- trigonal Pt3SnMoSe10 (space group P3m1): PBEsol+DMFT largest lasting moment of a d shell in the paramagnet 0.772 μB, largest instantaneous moment of a d shell 2.043 μB, mass enhancement of the quasiparticles 1.253
- monoclinic HgCu2SiS3Se (space group Cm): MACE-MPA-0 (machine-learned potential) (remark: without LO-TO splitting) top optical phonon 447 cm⁻¹
- Ba2ULi2S5 (space group C2/m): PET-OMat-S+D3(BJ) (machine-learned potential) (remark: without LO-TO splitting) top optical phonon 488 cm⁻¹
- ScPt2Zn2 (space group P4/mmm): DFT-PBEsol energy of formation -0.67 eV per atom
- Mg3SSe2 (space group Immm): DFT-r2SCAN (remark: doubtful) mean electron mass 0.32 electron masses
- eta-AuSn4 (space group Ccce), +1.5% shear strain between [010] and [001]: DFT-r2SCAN (remark: doubtful) energy relative to the unstrained cell 0.207 meV/atom
- trigonal Pb3Ge3S2Se4 (space group P-3m1): DFT-HSE06 (remark: doubtful) mean electron mass 0.13 electron masses
- trigonal GeSi2 (space group P-3m1), (0001)-plane biaxial strain: -1.2%: DFT-r2SCAN volume 20.5 Å³ per atom
- BiTl2FeO6 (space group R3): r2SCANh (remark: not the ground state) net moment 0.50 μB per atom
- InGa2Al2P5 (space group C222): GFN1-xTB (tight binding) volume 22.6 Å³ per atom
- monoclinic ordered BeMg2.5Zn0.5S4 (space group C2): DD-r2SCANH calculated band gap 5.17 eV
- LaPtAu2 (space group C2/c): vdW-DF3-opt1 density of states within about 0.2 eV of the Fermi level 0.427 states/eV per atom